First-principles data

Task: estimate the r2SCAN meta-GGA result for a (100)-oriented surface of lanthanum vanadium nickel phosphide LaVNiP2 (space group I-4m2) (7.6 Å film).
Answer: maximum site-projected spin moment 2.037 μ_B

Task: estimate the HSE06+D3(BJ) result for a 2D sheet of SbSe4Ti (space group C2/m) (3 layers) (remark: doubtful).
Answer: workfunction 5.65 eV

Task: estimate the GGA-PBEsol result for a nickel substitutional on zinc (3-fold site) in Sr2PdZn5 intermetallic (space group P21/m) (1 in 20).
Answer: substitutional energy 0.58 eV

Task: estimate the GAM result for C15 Cr2Nb (space group Fd-3m).
Answer: density of states within about 0.4 eV of the Fermi energy 1.154 states/eV per atom

Task: estimate the optB88-vdW result for a neutral nickel-on-gallium antisite (4-fold site) in SrPtNiGa2 intermetallic (space group P4/nmm) (30-atom cell).
Answer: density of states within about 0.4 eV of the Fermi energy 0.554 states/eV per atom

Task: estimate the HSE06 hybrid DFT result for a neutral boron-on-arsenic antisite in AlAs4BGa2 (space group P-42m) (64-atom cell).
Answer: calculated maximum gap around the Fermi energy 0.971 eV and calculated energy separation between the highest filled and lowest empty states 0.000 eV

Task: estimate the TASK result for the (010) surface of YWN3 (space group Pmc21) (17.7 Å film).
Answer: electron affinity 2.62 eV

Task: estimate the SCAN result for B2CV6 (space group R-3) (remark: doubtful: it includes the strain energy of another functional's geometry).
Answer: CV2–BV2 mixing energy (P-3m1 endmembers as reference) 5.550 meV/atom